Computed values

CsPt2Cd (P63/mmc)
functional: PBE
crystal density: 8.43 g/cc
decomposition energy (negative if stable): -25 meV/atom
cohesive energy (E_coh): 3.34 eV/atom
Fermi-level density of states: 0.50 per eV per atom

H on diamond (111) at −1% strain
functional: VASP (PBE)
remark: counted from the hydrogen-terminated face
surface stress change: 0.000 N/m

MgTlBi (Pnma)
functional: r2SCAN
ΔH_f: -0.21 eV/atom

NaInS2 (R-3m), interstitial H
functional: the study of a defect (r²SCAN, against HSE06's band edges)
energy of formation of the defect with the Fermi energy at the gap centre, in the growth limit that favours it: 1.26 eV

NaCdPO4 (Fdd2)
functional: r²SCAN+rVV10
ΔH_f: -2.24 eV/atom

H in Al containing 2000 ppm Y at 150 °C
functional: VASP (PBEsol)
E_m: 0.170 eV
trap binding energy E_b: 0.285 eV
log10 of the apparent diffusion coefficient in m²/s: -10.07
log10 K_S,eff (K_S,eff in mol m⁻³ Pa^−½): -6.30

Sr3Sc2Ge3O12 (Ia-3d)
functional: NEVPT2
⁴A2→⁴T2 transition energy of Cr³⁺: 1.84 eV
Cr³⁺ ⁴T1(F) band energy: 2.81 eV

GaP(110) surface with an overlayer of silver
functional: PBEsol line-up and work functions (HSE06 valence edge cancels)
pinning parameter S: 0.088

Na8(O2)(PO4)2 (P-1), start: r²SCAN
functional: G0W0@r²SCAN
smallest direct quasiparticle gap from G0W0 on top of r2SCAN: 6.66 eV
lowest direct bandgap relative to the fundamental bandgap (one-shot GW from r2SCAN): 0.00 eV

GaSb with 40% AlSb, doped with 10^19.33 cm⁻³ Ge, grown at 700 °C with anion share 0 and 10^−3 bar of hydrogen, annealed at 350 °C
functional: HSE (33% exact exchange) defect energies in mass action
remark: in holes, at the solubility limit
log10 of the doping limit in cm⁻³: 20.09

ThAs2 (Pnma), (102) surface
functional: r²SCAN+rVV10
surface energy: 1.16 J/m^2

Zr6CCl12 (R-3), hydrogen interstitial defect
functional: r²SCAN+rVV10, against HSE06's band edges
donor level below the CBM: 0.94 eV
acceptor level of interstitial hydrogen above the valence-band maximum: 0.52 eV
deepest defect level measured from the nearest band edge: 0.48 eV

ZrS2Cl2 (C2/m)
functional: HSE06+D3
ΔH_f: -1.59 eV/atom

Ru5Ir3B4 (P-6m2)
functional: r2SCAN
crystal density: 13.67 g/cc
decomposition energy (negative if stable): 42 meV/atom
cohesive energy (E_coh): 6.68 eV/atom
Fermi-level density of states: 0.43 per eV per atom

Ba2HfZrO6 (Fm-3m)
functional: r2SCAN
volume: 14.7 A^3/atom

Si: the Si(001) surface with 2 B, 1 Si and 3 H added, structure b8f558
functional: r2SCAN
energy relative to the initial configuration: -7.84 eV